Calculated properties

crystal, symmetry, method, remark, result
Tl2NiBr5, No. 107, DFT-r2SCAN, doubtful, hole effective mass mh* harmonically averaged over directions 1.080 m_0
MgSeO4, Pmn21, r2SCAN+D3(BJ), -, hole effective mass mh* harmonically averaged over directions 2.285 m_0; energy relative to the Cmcm phase 35.45 meV/atom
Be2SnGeP2As2, No. 5, TPSS, -, hole effective mass mh* harmonically averaged over directions 0.206 m_0
Cs2CN2, C2/m, DFT-r2SCAN, doubtful, hole effective mass mh* harmonically averaged over directions 1.892 m_0